When a neutral I antisite on the Br site (5-fold site) in tetragonal Br5 I1 Mo1 Rb2 [I4mm, #107] (36-atom cell, from the pure elements) is calculated with AM05 (remark: doubtful: it includes the strain energy of another functional's geometry), the formation energy is 0.5 eV.
When monoclinic Al4 As1 Cd1 Sb3 Se1 [Pm, #6] is calculated with HSE06, the hole mass (harmonic mean over directions) is 0.257 m_e and the median energy of the optical transitions is 4.481 eV.
When C substituting for N (site 2 of 5) in Ga2Al4N5As [Cm] (1 in 10) is calculated with HSEsol, the density of states within about 0.4 eV of the Fermi level is 0.017 states/eV per atom.
We ran PBEsol on a neutral Au vacancy (site 2 of 2) in Au6AgSn [P-6m2] (24-atom cell) (remark: doubtful) and found that its density of states within about 0.4 eV of the Fermi level is 0.290 states/eV per atom.
We ran HSE06 on Ta8Nb2C7S [Cm] (close pair) and found that its density of states within about 0.4 eV of the Fermi level is 0.276 states/eV per atom.
We ran r2SCAN+rVV10 on a 2D form of trigonal Ge1 Sn1 Te3 [P3̄1m, #162] (3 layers) and found that its cleavage energy is 0.3 J/m².
When a neutral Ni-on-Cu antisite (next to 8 Cu and 2 Ni) in LaNiCu11 [P-1] (26-atom cell, from the pure elements) is calculated with r2SCAN+rVV10, the formation energy is 0.0 eV.
We ran r2SCAN on a neutral Al vacancy (site 3 of 3) in monoclinic Al3 Ga1 In1 N5 [Cm, #8] (30-atom cell) and found that its net spin moment of the cell is 3 μB and its largest spin moment on one atom is 0.575 μB.
We ran HSE06 on an orthorhombic Fe1 Zn2(110) slab [Cmcm, #63] (10.2 Å film) and found that its magnetic moment is 0.9 μB per atom.
When Ni substituting for Si in chalcopyrite CdSiAs2 [I-42d] (1 in 10) is calculated with r2SCAN, the theoretical widest gap near the Fermi level is 0.697 eV and the theoretical gap between filled and empty levels is 0.000 eV. Measurements on undoped CdSiAs2 (I-42d) find a band gap of 1.6 eV.
We ran HSE06 on a neutral Os-on-Hf antisite in HfOsP [P31m] (27-atom cell) and found that its density of states within about 0.4 eV of the Fermi level is 0.253 states/eV per atom.
When a triclinic Ag1 O6 V2(110) slab [P1̄, #2] (9.9 Å film) is calculated with r2SCAN, the largest spin moment on one atom is 0.466 μB.
When a tetragonal Fe1 Ge1 Hf1(100) slab [I4/mmm, #139] (3.7 Å film) is calculated with PBEsol+SOC, the surface energy is 2.3 J/m².
When the (101) surface of Rh5Zn4Si [P4/mmm] (11.6 Å film) is calculated with r2SCAN+D3(BJ), the density of states within about 0.2 eV of the Fermi level is 0.478 states/eV per atom.
When rhombohedral Hf1 N7 V3 Zr3 [R3m, #160] is calculated with r2SCAN+rVV10+SOC, the density of states within about 0.4 eV of the Fermi level is 0.530 states/eV per atom.
We ran r2SCAN on a fluorite-type PtSn₂(311) slab (3.9 Å film) and found that its density of states within about 0.2 eV of the Fermi level is 0.622 states/eV per atom.
When a trigonal Bi1 In2 Ni2(112̄0) slab [P3m1, #156] (4.4 Å film) is calculated with HSE06 (remark: doubtful), the density of states within about 0.2 eV of the Fermi level is 0.377 states/eV per atom.
When a F substitutional on O in cubic As1 Ba2 O6 Sc1 [Fm3̄m, #225] (1 in 24) is calculated with HSE06, the substitution energy is -0.1 eV.
When a vanadium substitutional on Sn in orthorhombic Ca2 O4 Sn1 [Imma, #74] (1 in 4) is calculated with PBEsol+SOC, the net spin moment of the cell is 0.999 μB, the largest spin moment on one atom is 0.954 μB and the largest orbital moment on one atom, in size is 0.016 μB.
We ran PBEsol on an orthorhombic Pd2 W1(100) slab [Immm, #71] (5.5 Å film) and found that its work function is 4.8 eV.
When a tetragonal Cl6 Cs2 Cu1 Mn1(100) slab [I4/mmm, #139] (14.4 Å film) is calculated with PBEsol, the surface energy is 0.1 J/m².
We ran r2SCAN on a neutral Pd-on-Pt antisite in Ba4PtPd2 [I-42d] (28-atom cell) and found that its density of states within about 0.4 eV of the Fermi level is 0.547 states/eV per atom.
When a neutral Bi antisite on the Ti site in tetragonal Bi3 Cu1 Ti2 [P4̄m2, #115] (24-atom cell) is calculated with r2SCAN, the density of states within about 0.4 eV of the Fermi level is 0.629 states/eV per atom.
We ran HSEsol on a tetragonal Al1 As2 In2 N1(100) slab [I4̄m2, #119] (4.0 Å film) and found that its theoretical smallest direct gap is 1.189 eV.
We ran rVV10 on a 2D form of monoclinic Nb1 S4 Se2 Sn2 [C2/m, #12] (2 layers) and found that its work function is 5.8 eV.
We ran r2SCAN on a neutral S vacancy (site 2 of 4) in a sheet of P1 S4 Sc1 (36-atom cell, from the pure elements) and found that its formation energy is 1.4 eV.
We ran r2SCAN+D3(BJ)-ATM on a neutral Ba vacancy (next to 2 Pt and 1 Rh) in rhombohedral Ba8 Pt3 Rh1 [R3̄m, #166] (24-atom cell, from the pure elements) and found that its formation energy is 2.7 eV.
When Nb5Mo [Cmmm] is calculated with v2-sregTM, the density of states within about 0.4 eV of the Fermi level is 1.199 states/eV per atom.
We ran PBEsol on Ge substituting for P (next to 4 In) in In4AlP2As3 [Imm2] (1 in 6) and found that its theoretical gap between filled and empty levels is 0.000 eV.
When a neutral Mo vacancy in a sheet of Mo1 S4 W1 (24-atom cell) is calculated with HSEsol, the ionization energy is 6.2 eV.
We ran PBEsol on substitutional Co in rhombohedral Sb (1 in 32) and found that its lattice constant a is 4.248 Å, its lattice constant c is 10.99 Å, its mean distance from the doped site to its 6 nearest neighbours is 2.604 Å and its change in volume per atom is -3.864 %.
When a B substitutional on Fe (site 1 of 2) in orthorhombic Fe3 O4 [Amm2, #38] (1 in 18) is calculated with HSE06 (remark: doubtful: it includes the strain energy of another functional's geometry), the substitution energy is -0.3 eV.